Computed values

zinc-blende CdTe (space group F-43m), +2% uniaxial strain along [001] by MS2 => ΔE vs. the undeformed cell 1.064 meV/atom, uniaxial tensile stress (negative in compression) 0.506 GPa
pyrite-type silica, P = 3 GPa by DFT (PBEsol) => wavenumber of the lowest-lying optical phonon at the Brillouin zone centre (negative if imaginary) 323.0 1/cm, relative permittivity εr (electronic contribution, averaged over directions) 4.040, long-wavelength index of refraction (isotropic average) 2.010, optical birefringence (extraordinary minus ordinary) 0.000 [expt.: SiO2 (amorphous) at ambient pressure: electronic permittivity = 2.1, refractive index = 1.458 (visible); SiO2 (quartz (amethyst), P3121) at ambient pressure: size of the birefringence = 0.009 (single crystal)]
YLuZnIn (space group I4/mmm) by DFT (PBEsol) => bulk modulus K 70 GPa
hafnon (hafnium silicate), (110) plane strained biaxially by +2% by HSE06 hybrid DFT => ε⊥ (normal to the (110) plane) -2.296 %
Co5Cr (space group P4/mmm, #123) by DFT (PBEsol) => c13 174.5 GPa, c33 335.7 GPa, c44 174.3 GPa, maximum atom-resolved spin moment 1.645 μ_B, VRH Poisson's ratio 0.271, longitudinal sound speed in the polycrystalline material 6.502 km/s
AgCu3Ba2O4 (space group C2/m, #12), P = 3 GPa by MVS => calculated bandgap energy 1.9 eV
W2Mo3C5 (space group P-6m2) by DFT-LDA => calculated bandgap energy 0.0 eV
AuCaSrAs (space group F-43m, #216) by BEEF-vdW => calculated Eg^dir 0.584 eV
InKCs2Br4 (space group P2/m, #10) by PET-OMAD-S (machine-learned potential) (remark: without LO-TO splitting) => ω_max(Γ) 112 1/cm
ZrAg3KSe4 (space group P-43m, #215) by DFT-LDA => ΔHf -0.7 eV per atom
GaSCl (space group P21/m, #11), at the lattice parameters of AlSCl by rSCAN => calculated Eg^dir 3.611 eV
Al3PtNb2 (space group Cmmm, #65), (001) plane strained biaxially by +1% by DFT (PBEsol) (remark: without LO-TO splitting) => ω_max(Γ) 340 1/cm